Computed values

Task: estimate the r²SCAN result for amorphous As21Te64Se15.
Answer: static dielectric constant ε_0 20.178

Task: estimate the r²SCAN result for amorphous Sb21Se69S10.
Answer: static dielectric constant ε_0 12.351

Task: estimate the r²SCAN result for amorphous As26Te74.
Answer: static dielectric constant ε_0 25.246

Task: estimate the r²SCAN result for amorphous As38Te62.
Answer: static dielectric constant ε_0 23.812

Q: What does r²SCAN give for amorphous Sb25Se44S31?
A: The static dielectric constant ε_0 is 14.388.

Task: estimate the r²SCAN result for amorphous 36.1Bi2O3·40.8TiO2·23.1SiO2 (remark: a learned potential made the glass).
Answer: static dielectric constant ε_0 24.154

Q: What does r²SCAN give for amorphous In13Te21S66?
A: The static dielectric constant ε_0 is 14.137.

Q: What does r²SCAN give for amorphous Ge24Te44Se32 (remark: a learned potential made the glass)?
A: The static dielectric constant ε_0 is 15.540.

Q: What does r²SCAN give for amorphous Ta55Bi35Ti10 oxide (remark: a learned potential made the glass)?
A: The static dielectric constant ε_0 is 24.649.

Q: What does r²SCAN give for amorphous 63.7ZrO2·24.6TiO2·11.7Bi2O3 (remark: a learned potential made the glass)?
A: The static dielectric constant ε_0 is 27.763.

Q: What does r²SCAN give for amorphous Ga17In6Te77?
A: The static dielectric constant ε_0 is 28.923.

Task: estimate the r²SCAN result for amorphous Ga13In8Se79.
Answer: static dielectric constant ε_0 11.934

Q: What does r²SCAN give for amorphous Sb33Te22Se45?
A: The static dielectric constant ε_0 is 25.245.

Q: What does r²SCAN give for amorphous Ge14Sb30Te16Se40 (remark: a learned potential made the glass)?
A: The static dielectric constant ε_0 is 23.372.

Task: estimate the r²SCAN result for amorphous Bi57La43 oxide (remark: a learned potential made the glass).
Answer: static dielectric constant ε_0 22.803

Task: estimate the r²SCAN result for amorphous Ga19Se81.
Answer: static dielectric constant ε_0 10.439